DFT results

[r2SCAN] Na4Li3Ag2Mg3Te8 (space group P1): D_calc = 4.23 g/cc, energy relative to the most stable decomposition products = 18 meV per atom, cohesive energy E_c = 2.85 eV atom⁻¹, total density of states (TDOS) at E_F = 0.36 per eV per atom
[r2SCAN] Sn2IrO6 (space group Cmmm): D_calc = 8.35 g/cc, energy relative to the most stable decomposition products = 49 meV per atom, cohesive energy E_c = 4.92 eV atom⁻¹, total density of states (TDOS) at E_F = 0.13 per eV per atom
[r2SCAN] NiPdSi2 (space group P21/m): D_calc = 6.86 g/cc, energy relative to the most stable decomposition products = 38 meV per atom, cohesive energy E_c = 4.99 eV atom⁻¹, total density of states (TDOS) at E_F = 0.32 per eV per atom
[r2SCAN] ZrSiBr2F6 (space group P-421m): D_calc = 2.49 g/cc, energy relative to the most stable decomposition products = 47 meV per atom, cohesive energy E_c = 4.86 eV atom⁻¹
[r2SCAN] Y2Be3Si5 (space group P-3m1): D_calc = 3.32 g/cc, energy relative to the most stable decomposition products = 204 meV per atom, cohesive energy E_c = 4.55 eV atom⁻¹, total density of states (TDOS) at E_F = 0.15 per eV per atom
[r2SCAN] Ni₄Th₃O₄ (space group I4/mmm): D_calc = 9.91 g/cc, cohesive energy E_c = 6.55 eV atom⁻¹, total density of states (TDOS) at E_F = 0.536 per eV per atom
[PBEsol] tantalum pentoxide (space group C2/m): D_calc = 5.81 g/cc, energy relative to the most stable decomposition products = 61 meV per atom; vs experiment: Ta2O5 (rhombic): density 8.2 g/cm³
[r2SCAN+U] chromia (space group R-3c): D_calc = 5.20 g/cc, energy relative to the most stable decomposition products = -156 meV per atom; vs experiment: density 5.21 g/cm³ (eskolaite, 298 K)